formula & symmetry & system & method & calculated band gap at the surface [eV] \\
\hline
orthorhombic Cs2PdBi2 & Cmcm & (1 3 0) surface, outermost layer Cs, subsurface half a layer of Bi and Cs & r2SCAN+rVV10 & 0.68 \\
hexagonal La3CuSnS7 & P63 & (11-20) surface, outermost layer La, subsurface La and 2 S & r2SCAN meta-GGA & 1.00 \\
rhombohedral LaZnAsO & R-3m & (0001) surface, outermost layer Zn, subsurface As & r2SCAN meta-GGA & 1.25 \\
pyrite-type ZnS2 & - & (2 1 0) surface, outermost layer half a layer of Zn, subsurface S & r2SCAN meta-GGA & 1.81 \\
pekovite (SrSi2B2O8) & - & (0 0 1) surface, outermost layer 2 O, subsurface SrB2O & r2SCAN meta-GGA & 5.33 \\
y-Y2Si2O7 & - & (0 0 1) surface, outermost layer 2 O, subsurface Si & r2SCAN meta-GGA & 4.87 \\
monoclinic SrCrF6 & C2/m & (1 1 -1) surface, outermost layer 2 F, subsurface SrCrF2 & r2SCAN+U & 0.84 \\
BN & P63/mmc & (0001) surface, ending in BN over BN & r2SCAN+rVV10 & 3.97 \\